Compound	Symmetry	Method	Result
Ca4Cu3Ge	Pmm2, no. 25	r2SCAN	stiffness matrix element C11 94.8 GPa; stiffness matrix element C12 17.4 GPa; stiffness matrix element C13 28.6 GPa; stiffness matrix element C22 68.6 GPa; stiffness matrix element C23 32.2 GPa; stiffness matrix element C33 62.4 GPa
Rb2LiAlP2	Ibam	r2SCAN+rVV10	Rb 4p electron count per atom (filled states) 6.0; occupied Rb 4p band centre relative to the VBM -11.94 eV; Al 3p electron count per atom (filled states) 1.9; P 3p electron count per atom (filled states) 4.5; occupied P 3p band centre relative to the VBM -1.58 eV
Y3Zn3Sn2	Cmcm	r2SCAN	mean net atomic charge of Y from Bader analysis 1.53 e; mean net atomic charge of Zn from Bader analysis -0.74 e; mean net atomic charge of Sn from Bader analysis -1.20 e
Rb4LaCe3Se8	R-3m, no. 166	r2SCAN+rVV10	VB1–VB2 splitting in the spin channel of the VBM 0.00 eV; ΔE to VB top of opposite spin 0.02 eV
ZrPdAu2	Pmmn	r2SCAN	interband contribution to ε2 at 3 eV 18; interband contribution to ε2 at 5 eV 11
LaMgIrSi2	I-4m2	r2SCAN	interband contribution to ε2 at 3 eV 13; interband contribution to ε2 at 5 eV 9.3
CaZr2Ir2	I4/mmm, no. 139	r2SCAN	DOS at EF 0.70 per eV per atom
W2Mo9	C2/m	r2SCAN	volume-specific absorption cross-section σ_abs/V of a small sphere in H₂O (400–700 nm) 9.0 μm²/μm³; volume-specific absorption cross-section σ_abs/V of a small sphere in H₂O (700–1350 nm) 4.8 μm²/μm³
Sr8Bi5I	I-4, no. 82	r2SCAN+rVV10	volume 37 Å³ per atom
Cs2HgTe2	I4/mmm, no. 139	r2SCAN+rVV10	electron effective mass m* 0.43 m_0
KLa5V2O13	C2/m, no. 12	r2SCAN	average Bader volume of K 16.9 Å³; average Bader volume of La 19.0 Å³; average Bader volume of V 7.5 Å³; average Bader volume of O 15.8 Å³
La3Ti4O12	Amm2	r2SCAN+U	plasma frequency ωp 1.73 eV; rms band velocity at the Fermi level 2.89 ×10⁵ m/s; product of resistivity and mean free path 48.1 ×10⁻¹⁶ Ω m²; plasma frequency along the direction where it is lowest 1.63 eV; highest plasma frequency ωp in any direction 1.87 eV; ρλ along the most favorable axis 43.4 ×10⁻¹⁶ Ω m²
Y2Ag3SnS6	C2/m, no. 12	r2SCAN	visible transmittance T_vis at a film thickness of 10 nm 60 %; width of the hyperbolic frequency range 0.17 eV; mean ε2 over 800–2500 nm (interband only, no Drude term) 1.9
SrPd5H8	P1, no. 1	r2SCAN	volume 11 Å³ per atom
rhombohedral perovskite BiAlO3	-	r2SCAN	bulk modulus divided by modulus of rigidity 1.86; vl 5.20 km/s; transverse elastic wave velocity vt 2.91 km/s; average acoustic velocity 3.24 km/s; ΘD 432 K; amorphous limit of the lattice thermal conductivity 1.2 W m⁻¹ K⁻¹
Bi2InTaO7	Imma, no. 74	r2SCAN shifted to the HSE06 gap + spin-orbit coupling	RI at 589 nm (along a) 2.62; refractive index along the b axis at 589 nm 2.58; RI at 589 nm (along c) 2.56
C15H11ClO	P-1, no. 2	HSE06	theoretical Eg 3.0 eV
K2Cd3O4	C2/c, no. 15	r2SCAN	mean net atomic charge of K from Bader analysis 0.82 e; mean net atomic charge of Cd from Bader analysis 1.12 e; mean net atomic charge of O from Bader analysis -1.25 e
Au8Sn2Bi	C2/m, no. 12	r2SCAN	Fermi-level DOS projected onto Au 5d orbitals (per eV per Au atom) 0.097; Fermi-level DOS projected onto Sn 5s orbitals (per eV per Sn atom) 0.12; Fermi-level DOS projected onto Sn 5p orbitals (per eV per Sn atom) 0.42; Fermi-level DOS projected onto Bi 6s orbitals (per eV per Bi atom) 0.023; Fermi-level DOS projected onto Bi 6p orbitals (per eV per Bi atom) 0.91
ScAl3	I4/mmm	r2SCAN	plasma frequency ωp 4.77 eV; rms band velocity at the Fermi level 6.00 ×10⁵ m/s; product of resistivity and mean free path 13.6 ×10⁻¹⁶ Ω m²; plasma frequency along the direction where it is lowest 4.57 eV; highest plasma frequency ωp in any direction 4.87 eV; ρλ along the most favorable axis 13.0 ×10⁻¹⁶ Ω m²
Cs2LaMg3F12	R-3m, no. 166	HSE06	theoretical Eg 0.0 eV
SrGa2Sn2	I4/mmm, no. 139	r2SCAN	DOS at EF with SOC 0.35 per eV per atom
Sr2SnSe5	P21212, no. 18	r2SCAN+rVV10	mean net atomic charge of Sr from Bader analysis 1.52 e; mean net atomic charge of Sn from Bader analysis 1.30 e; mean net atomic charge of Se from Bader analysis -0.87 e
WCr4Ir	F-43m, no. 216	r2SCAN	L* (CIELAB colour) 86; CIE a* -1; colour coordinate b* 6; chroma (C*ab) 6
C5H2Br2S3	P21/c, no. 14	r2SCAN+rVV10	mean net atomic charge of C from Bader analysis -0.18 e; mean net atomic charge of H from Bader analysis 0.09 e; mean net atomic charge of S from Bader analysis 0.23 e; mean net atomic charge of Br from Bader analysis 0.00 e
BaPdIn2	Cmcm, no. 63	r2SCAN	average Bader volume of Ba 28.6 Å³; average Bader volume of Pd 24.5 Å³; average Bader volume of In 28.1 Å³
Ta5Al4	P63/mcm	r2SCAN	real relative permittivity (n² − k²) at 633 nm 2.5; ε2 at 633 nm 20
CPO-27-Ni (C8H2Ni2O6)	-	r2SCAN+rVV10	O 2p electron count per atom (filled states) 4.8; occupied O 2p band centre relative to the VBM -4.99 eV
C14H11ErN2O11	P-1, no. 2	r2SCAN+rVV10	stiffness matrix element C24 -6.9 GPa; stiffness matrix element C25 2.4 GPa; stiffness matrix element C26 -3.5 GPa; stiffness matrix element C34 -5.2 GPa; stiffness matrix element C35 -0.8 GPa; stiffness matrix element C36 -3.2 GPa
BaNi6Ga4	P-6m2	r2SCAN	Ga 4p electron count per atom (filled states) 2.5; EF-referenced center of mass of the occupied Ga 4p partial DOS -3.50 eV
CuPdPtSe4	Imma, no. 74	r2SCAN	Vzz at the Cu nucleus -0.19 ×10²¹ V/m²; EFG asymmetry parameter η at the Cu site 0.83; Cu quadrupolar coupling constant CQ (absolute value) 0.988 MHz; highest Cu NQR frequency 0.548 MHz
YAg2	Imma	r2SCAN	DOS at EF 0.66 per eV per atom